Calculated properties

We ran r²SCAN on a N interstitial (N_{i}) in hexagonal pentatitanium trisilicide (P6_3/mcm, hexagonal) (most favorable position, N 6-fold coordinated by Ti) and found that its closest N-Ti contact is 2.16 Å and its N offset from the nearest ideal Ti position is 2.26 Å.